Computed values

Li3ScI6 (P31m) / DFT (r2SCAN) / energy of formation: -1.34 eV/atom
LiCuTe (F-43m) / r²SCAN+rVV10 / energy of formation: -0.61 eV/atom
B13 N11 (C2/m) / DFT (r2SCAN) / energy of formation: -1.11 eV/atom
Pd2W2Mo3N3 (P3m1) / DFT (r2SCAN) / energy of formation: -0.30 eV/atom
Os1 P1 Re1 Si2 (Pbcn) / DFT (r2SCAN) / energy of formation: -0.38 eV/atom
SO3 (P212121) / SCAN / energy of formation: -1.15 eV/atom; vs measured: SO3 (β, P21/c): formation enthalpy = -454.5 kJ/mol (298 K)
Al1 B1 Co3 (Pm-3m) / DFT (r2SCAN) / energy of formation: -0.14 eV/atom
VMn (Pm-3m), no spin / DFT (r2SCAN) / energy of formation: -0.14 eV/atom
Ca23 Hg1 O32 Sn4 (Cmmm) / r²SCANh / energy of formation: -2.88 eV/atom
Al2 Ho3 Ni6 (Im-3m) / DFT (r2SCAN) / energy of formation: -0.57 eV/atom
I1 In1 Pb2 Te2 (Cmcm) / r²SCAN+rVV10 / energy of formation: -0.45 eV/atom
pyrochlore Gd2Ge2O7 / DFT (r2SCAN) / energy of formation: -2.77 eV/atom
Au1 Ba1 Cu4 La4 (Cmcm) / DFT (PBEsol) / energy of formation: -0.20 eV/atom
I3 In1 Li1 (R-3) / optB88-vdW / energy of formation: -0.76 eV/atom
Co1 Mo1 N2 (P63/mmc) / DFT (r2SCAN) / energy of formation: -0.35 eV/atom
Ga4 S1 Te3 (R3m) / optB86b-vdW / energy of formation: -0.39 eV/atom
Co1 Fe2 (P-3m1) / DFT (r2SCAN) / energy of formation: -0.16 eV/atom
Lu6Zr13N20 (R-3m) / DFT (r2SCAN) / energy of formation: -1.93 eV/atom
Ge1 Ni1 Tb1 (Pnma) / DFT (r2SCAN) / energy of formation: -0.84 eV/atom
GeAs (C2/c) / r²SCANh / energy of formation: -0.04 eV/atom
Ga1 Li1 Mg2 Te4 (Pmn21) / r²SCAN+rVV10 / energy of formation: -0.86 eV/atom
Th3As4 (R-3m) / r²SCAN+rVV10 / energy of formation: -1.28 eV/atom
Ba2 La1 Pd4 Y1 (Pm) / DFT (r2SCAN) / energy of formation: -0.72 eV/atom
Cu3 In4 Ni8 Sn4 (Amm2) / DFT (r2SCAN) / energy of formation: -0.11 eV/atom